Simulation summary

| Compound | Method | Remark | ΔH_r at 298 K [eV] |
|---|---|---|---|
| the reaction MoO2I2(g) + H2O(g) → Mo(s) + 3/2 O2(g) + 2 HI(g) | ωB97M(2) with measured sublimation enthalpies | the same calculation in ωB97M-V missed its lab check | 7.37 |